DFT results

InGa4AlAs6 (P3m1), -0.5% uniaxial strain along [0001]
functional: DFT (PBEsol)
⟨ε⊥⟩: 0.092 %

CaCu5-type NdPt5, +1% [0001] uniaxial strain
functional: DFT (PBE)
⟨ε⊥⟩: -0.293 %

K2As2SnS6 (#147), -0.75% [11-20] uniaxial strain
functional: DFT (PBEsol)
⟨ε⊥⟩: 0.225 %

hexagonal cadmium selenide, +0.5% [0001] uniaxial strain
functional: DFT (PBE)
⟨ε⊥⟩: -0.150 %

ordered AlP0.5As0.5 (#160), -0.75% [11-20] uniaxial strain
functional: DFT (PBE)
⟨ε⊥⟩: 0.183 %

W3MoS4Se4 (#156), -1.2% [1-100] uniaxial strain
functional: PBE+D3(BJ)
⟨ε⊥⟩: 0.208 %

SnPtSe4 (#164), +1% [11-20] uniaxial strain
functional: PBE+D3(BJ)
⟨ε⊥⟩: -0.459 %

TiCrN2 (#156), -0.75% [0001] uniaxial strain
functional: DFT (PBE)
⟨ε⊥⟩: 0.273 %